Simulation summary

HSE06 + spin-orbit coupling run on HfPtGe in Pnma finished: intrinsic Seebeck coefficient at room temperature with DOS scattering = -18 μV K⁻¹, intrinsic Seebeck coefficient at 600 K with DOS scattering = -28 μV K⁻¹, intrinsic Seebeck coefficient at 900 K with DOS scattering = -36 μV K⁻¹
r2SCAN run on monoclinic SrGaF5 (strontium gallium fluoride) in C2/c, No. 15 finished: highest lattice vibrational frequency = 663 cm^-1, highest zone-centre LO frequency = 663 cm^-1, average phonon frequency ⟨ω⟩ = 261 cm^-1, Debye temperature from the mean phonon frequency = 502 K, largest gap in the vibrational density of states (VDOS) = 14 cm^-1, zero-point energy (ZPE) = 48.6 meV atom⁻¹
r2SCAN run on α-NaVO3 in C2/c finished: static dielectric constant ε_0 = 6.6; vs experimental value: static permittivity = 17 (single crystal, along c)
r2SCAN run on triclinic Rb4PbO4 (rubidium lead oxide) in P-1, No. 2, T = 300 K finished: third- to second-order force ratio F_3/F_2 in percent at classical thermal displacements = 25, percent of heat-carrying phonon scattering due to four-phonon processes = 15, percent of lattice heat conduction due to interband phonon tunneling = 33
r2SCAN + spin-orbit coupling run on monoclinic C8H4K2O4 in P2_1/c, No. 14, mobile electrons (remark: The electrons are so heavy that they may hop rather than move in bands, which the calculation assumes) finished: thermopower S with 1e+18 carriers/cm³ at room temperature = -673 μV K⁻¹, thermopower S with 1e+19 carriers/cm³ at room temperature = -475 μV K⁻¹, thermopower S with 1e+20 carriers/cm³ at room temperature = -278 μV K⁻¹, thermopower S with 1e+21 carriers/cm³ at room temperature = -101 μV K⁻¹
r2SCAN and r2SCAN+rVV10 run on tetragonal Rb2(N3)I in P4/mbm, No. 127 finished: static dielectric constant ε_0 = 5.5
r2SCAN run on rhombohedral MoTeS in R3m, No. 160 (remark: signs depend on the cell's orientation) finished: second harmonic generation (SHG) coefficient d33 = 93.5 pm/V, second harmonic generation (SHG) coefficient d22 = 7.00 pm/V, second harmonic generation (SHG) coefficient d31 = -3.45 pm/V
r2SCAN run on orthorhombic GaAlO3 (gallium aluminum oxide) in Pna2_1, No. 33 finished: Kurtz–Perry effective second-harmonic generation coefficient d_KP = 0.32 pm/V, largest nonlinear optical coefficient d with fundamental and second harmonic polarised in the same direction = 0.67 pm/V, Miller's ratio = 0.022 pm/V